With HSE06, we obtain for cubic NiZrF6 [No. 225] (+1.5% (001) biaxial strain) a calculated bandgap energy of 6.26 eV.